{"formula": "α-cristobalite SiO2(101) with 4.9 single silanols per nm²", "case": "band of the Si-O stretch of O bonded to Mo and Si (mixed with the Si-O stretch of OH bonded to Si; Mo-O stretch of O bonded to Mo and Si; one mode per cell) at the reacting site after the step O-MoCl4* + N2H4 → O-MoCl3(NHNH2)* + HCl (earlier: MoCl5 binds at O-H and loses Cl as HCl), 1.6 nm² cell", "xc": "r2SCAN+rVV10", "remark": "not checked against measurements; the product may have lower forms", "IIR per cell (E ⊥ surface) [km/mol]": 280}
{"formula": "Si(100)-(2×1) with coadsorbed NH₂ and H (one pair per dimer, all NH₂ along one edge of the dimer row)", "case": "band of the C-H stretch of CH2 bonded to C and N (the higher in wavenumber of 2 such; 3 modes per cell) at the reacting site after the step N-H* + Hf(NEtMe)4 → N-Hf(NEtMe)3* + HNEtMe, simulation cell of 1.2 nm²", "xc": "rev-vdW-DF2", "remark": "not checked against measurements; the product may have lower forms", "IIR per cell (E ⊥ surface) [km/mol]": 5.1}